DFT results

Q: What does r²SCAN+rVV10 give for the etch step *RuO2 + *Cl → RuO2Cl(g) (the Ru is an adatom, and takes Cl from the terrace) on Ru(10-10) with 6.5 Cl per nm² on its terrace (0.92 nm² cell) (remark: not checked against measurements; its electronic state is in doubt; r2SCAN+rVV10's magnetism here may be an artefact; the open-shell product is less sure)?
A: The reaction energy (to the separated products) is 5.74 eV and the desorption energy of the gaseous product is 5.41 eV.

Q: What does r²SCAN+rVV10//rev-vdW-DF2 give for H2O2* → OOH* + H* on Rh(111) at a MeCp precoverage of 1.9 nm⁻² (1.57 nm² surface supercell) (remark: not checked against measurements; an adsorbed state may be short-lived; the slab's lower magnetic state isn't used)?
A: The reaction energy (each species adsorbed separately) is -0.43 eV.

Task: estimate the r²SCAN+rVV10//rev-vdW-DF2 result for CH3OH* → CH2OH* + H* on η2-CuAl(001) (Al/Cu-terminated, axis convention b < c < a) (remark: not checked against measurements).
Answer: reaction energy (each species adsorbed separately) 0.03 eV

Q: What does rev-vdW-DF2 give for dissociation of adsorbed N2H4 into 2 adsorbed NH2 on Ir(211) at a F precoverage of 12.8 nm⁻² (1.09 nm² surface supercell) (remark: not checked against measurements; the layer rearranges into a higher form than its reference, and a lower one may exist)?
A: The reaction energy (each species adsorbed separately) is 0.02 eV.

Q: What does optB88-vdW//rev-vdW-DF2 give for the reaction ZrBr4* + Al* → ZrBr3* + AlBr* on Al-terminated D023-ZrAl3(110) (remark: this method puts whole depositions too far uphill)?
A: The reaction energy (each species adsorbed separately) is 0.70 eV.